Computed values

(100) silicon with a 2×1 dimer reconstruction and every dimer atom singly H-terminated, etch step (*O)(*Si)(*SiH)SiF + HF(g) + H2O(g) → (*O)(*SiH)SiF2 + *SiH + H2O(g) (HF breaking the Si-Si back bond, with H2O as the proton's relay; O inserted in one of its back bonds), 1.18 nm² slab model; r²SCAN+rVV10; ΔE_ZPE (coadsorption of both molecules, before reaction): 0.17 eV; ZPE correction to the reaction energy (separated reactants → separated products): 0.04 eV
amorphous SiO₂ with a surface Si-CH₃ density of 4.1 nm⁻², etch step (*O)3Si(CH3) + HF(g) + NH3(g) → (*O)3SiF + CH4(g) + NH3(g) (HF replacing CH3, with NH3 as the proton's relay), reaction site: Si, initial bonds to O: 1.61, 1.64 and 1.66 Å, to C: 1.84 Å, bond broken: 1.84 Å, cell area: 1.45 nm²; r²SCAN+rVV10 (remark: one patch of a glass that a learned potential made; one site of one small amorphous model); ΔE_ZPE (coadsorption of both molecules, before reaction): 0.15 eV
hydroxylated tetragonal SrTiO3(001), SrO-ended, with 3.3 OH that bridge two Sr and 3.3 lattice OH per nm², etch step *Sr + *OH + HF(g) + NH3(g) → *Sr-F + H2O(g) + NH3(g) (HF turning OH into H2O, with NH3 as the proton's relay, with its F going to Sr), A = 1.21 nm² per surface cell; r²SCAN+rVV10 (remark: the surface is metastable, as it has a lower form); ZPVE correction to the pre-reaction co-adsorption energy of both molecules: 0.16 eV; ZPE correction to the reaction energy (separated reactants → separated products): 0.04 eV
AlN(0001), with NH2 on three in four of the top Al atoms and NH3 on the rest, etch step *Al + *NH2 + HF(g) + HF(g) → *Al-F + HF(g) + NH3(g) (HF turning NH2 into NH3, with a second HF as the proton's relay), 1.00 nm² cell; r²SCAN+rVV10 (remark: the polar slab has an unscreened field); ΔE_ZPE (coadsorption of both molecules, before reaction): 0.13 eV; ZPE correction to the reaction energy (separated reactants → separated products): 0.01 eV
β-Si₃N₄(0001) surface with 6.0 NH₂/nm² and 6.0 NH/nm², reaction N-MoCl4* + NH3 + NH3 → N-MoCl3(NH2)* + NH3·HCl (co-reactant's ligand exchange; following N-H* + MoCl5 → N-MoCl4* + HCl; the grafted Mo is bonded to one N of the surface; one surface proton has also moved), lateral cell area of 1.50 nm²; r²SCAN+rVV10; zero-point correction to the co-adsorption energy of both molecules before reaction: 0.18 eV
fluorinated monoclinic HfO2(001), with 7.6 bridging F per nm², etch step *HfF2 + *O + HF(g) + HF(g) → *HfF2-F + *O-H + HF(g) (HF splitting its H-F bond over HfF2 and O, with a second HF as the proton's relay), A = 1.06 nm² per surface cell; r²SCAN+rVV10 (remark: the surface is metastable, as it has a lower form); ZPVE correction to the pre-reaction co-adsorption energy of both molecules: 0.17 eV; ZPE correction to the reaction energy (separated reactants → separated products): 0.10 eV
fluorinated anatase TiO2(101), with 5.2 terminal F and 5.2 bridging F per nm², etch step *TiF2 + *O + HF(g) + H2O(g) → *TiF2-F + *O-H + H2O(g) (HF splitting its H-F bond over TiF2 and O, with H2O as the proton's relay), 1.16 nm² cell; r²SCAN+rVV10; ZPVE correction to the pre-reaction co-adsorption energy of both molecules: 0.17 eV; ZPE correction to the reaction energy (separated reactants → separated products): 0.14 eV